First-principles data

[r²SCAN+U] NaFeMo2O8 in C2/c, at 300 K: 50% thermal conductivity accumulation frequency at 100 nm grain size = 67 cm⁻¹, 90% thermal conductivity accumulation frequency at 100 nm grain size = 331 cm⁻¹
[HSE06 + spin-orbit coupling] BiAs3S6 in P21/m, electrons: Seebeck coefficient at 900 K and a carrier concentration of 1e+18 cm⁻³ = -608 uV/K, Seebeck coefficient at 900 K and a carrier concentration of 1e+19 cm⁻³ = -415 uV/K, Seebeck coefficient at 900 K and a carrier concentration of 1e+20 cm⁻³ = -222 uV/K, Seebeck coefficient at 900 K and a carrier concentration of 1e+21 cm⁻³ = -77 uV/K
[r²SCAN+rVV10] Na3SbSe3 in P2_13, cubic, at T = 300 K: median mean free path of heat carriers = 11 nm, thermal-conductivity-weighted median phonon group velocity = 1.7 km/s, median τph (heat carriers) = 5.6 ps
[r²SCAN] Sr2(SeO4)F2 in C2/c, monoclinic: O rms displacement from equilibrium along a, ⟨u_a²⟩^(1/2), at 298 K = 0.124 Å, root mean square displacement (RMSD) of O along the crystallographic b axis at 298 K = 0.122 Å, u_rms of O along c at 298 K = 0.115 Å, F rms displacement from equilibrium along a, ⟨u_a²⟩^(1/2), at 298 K = 0.120 Å, root mean square displacement (RMSD) of F along the crystallographic b axis at 298 K = 0.111 Å, u_rms of F along c at 298 K = 0.107 Å
[r²SCAN] AgGaCr4Se8 in F-43m: net spin moment = 0.86 μB/atom
[r²SCAN] SiO2 in Cc, monoclinic (remark: signs depend on the cell's orientation): piezoelectric stress constant (e31) = -0.01 C m⁻², piezoelectric stress constant (e32) = 0.05 C m⁻², piezoelectric stress constant (e33) = 0.00 C m⁻², piezoelectric stress constant (e35) = -0.05 C m⁻²
[r²SCAN + spin-orbit coupling] CoSbP in P21/c, holes (remark: The undoped crystal's own electrons and holes change the coefficient by 10 μV/K or more up to 10¹⁸ per cm³ at 300 K, up to 10¹⁹ at 600 K and up to 10²⁰ at 900 K, and the second set's often at heavier doping and lower temperature too. Those values hang on the gap, and on giving electrons and holes the same relaxation time. r2SCAN usually makes a gap too narrow. HSE06 gives these bands a gap of 0.28 eV): Seebeck coefficient at 300 K and a carrier concentration of 1e+18 cm⁻³ = 358 uV/K, Seebeck coefficient at 300 K and a carrier concentration of 1e+19 cm⁻³ = 268 uV/K, Seebeck coefficient at 300 K and a carrier concentration of 1e+20 cm⁻³ = 107 uV/K, Seebeck coefficient at 300 K and a carrier concentration of 1e+21 cm⁻³ = 32 uV/K
[r²SCAN+rVV10] GaS in C2/m, monoclinic, at T = 600 K: lattice thermal conductivity κL of an individual 100 nm crystallite along the a axis = 1.3 W/m-K, phonon thermal conductivity in the b direction inside one 100 nm grain = 7.8 W/m-K, phonon thermal conductivity in the c direction inside one 100 nm grain = 1.8 W/m-K